Simulation summary

crystal & space group & case & method & remark & result \\
\hline
Ti$_{7}$CuAl$_{6}$ & P2/m & substitutional zirconium impurity at the titanium site ($\mathrm{Zr_{Ti}}$) (site 2 of 4), 1 in 14 & hybrid DFT (HSE06) & - & density of states within about 0.4 eV of the Fermi energy 0.626 states/eV per atom \\
In$_{4}$AlAs$_{4}$Sb & I$\bar{4}$m2 & substitutional gallium impurity at the aluminum site ($\mathrm{Ga_{Al}}$), 1 in 5 & SevenNet-l3i5 (machine-learned potential) & - & substitution energy E$_{sub}$ 0.30 eV \\
AuCuGa$_{2}$O$_{4}$ & P$\bar{6}$m2 & substitutional nickel impurity at the copper site ($\mathrm{Ni_{Cu}}$), 1 in 4 & hybrid DFT (HSE06) & - & substitution energy E$_{sub}$ 0.01 eV \\
ZrSnS$_{4}$ & P2$_{1}$/m & sheet, 2 layers & optB86b-vdW & - & calculated E$_{g}$ 1.24 eV \\
Ti2VMoC4 & R3m & (11-20) surface, 4.5 Å film & DFT-PBEsol & - & vacuum work function 4.20 eV \\
TiS2 & I41/amd & P substituting for S, 1 in 32 & optB88-vdW & doubtful: it includes the strain energy of another functional's geometry & substitution energy E$_{sub}$ 2.32 eV \\
Fr2TlAlF6 & Fm-3m & (110) surface, 9.6 Å film & hybrid DFT (HSE06) & - & mean nearest-neighbor separation 2.148 Å; geometric slab thickness excluding atomic radii 8.758 Å; minimum interatomic distance 1.776 Å \\
(010)-oriented TiMoAl$_{2}$ surface & Imm2 & 8.4 Å film & DFT (r2SCAN) & - & density of states within about 0.2 eV of the Fermi energy 0.672 states/eV per atom \\
Zn$_{3}$Mo$_{2}$O$_{9}$ & P2$_{1}$/m & - & SCAN & - & calculated maximum gap around the Fermi energy 3.208 eV; calculated energy gap between occupied and unoccupied states 3.208 eV \\
HgC$_{4}$N$_{2}$H$_{4}$Br$_{2}$ & C2/m & neutral bromine vacancy ($\mathrm{V_{Br}}$), 26-atom cell, from the pure elements & r2SCAN+D3(BJ) & - & formation enthalpy 2.55 eV \\
Ti$_{7}$CN$_{6}$ & C2/m & neutral nitrogen vacancy ($\mathrm{V_{N}}$) (site 2 of 3), 42-atom cell, from the pure elements & optB86b-vdW & doubtful: it includes the strain energy of another functional's geometry & formation enthalpy 2.95 eV \\
V$_{3}$Ag$_{2}$SbS$_{6}$ & P31m & substitutional chlorine impurity at the sulfur site ($\mathrm{Cl_{S}}$) (3-fold site), 1 in 18 & HSEsol & - & density of states within about 0.4 eV of the Fermi energy 0.393 states/eV per atom \\
(10$\bar{1}$0)-oriented Sc$_{3}$NiAl$_{3}$Si$_{2}$ surface & P$\bar{6}$2m & 5.7 Å film & hybrid DFT (HSE06) & doubtful: it includes the strain energy of another functional's geometry & surface energy γ 1.51 J m⁻² \\
(001)-oriented NiVO$_{4}$ surface & C2/m & 12.0 Å film & PBEsol+DMFT & - & maximum long-time d-shell magnetic moment in the paramagnetic phase 1.154 μB; maximum equal-time d-shell moment 1.489 μB \\
(110)-oriented La$_{3}$AgO$_{6}$ surface & P2/m & 9.5 Å film & hybrid DFT (HSE06) & - & ionization potential (IP) 6.30 eV \\
CoPtB$_{2}$ & C2/m & - & HSEsol+SOC & - & volume 8.9 A^3/atom \\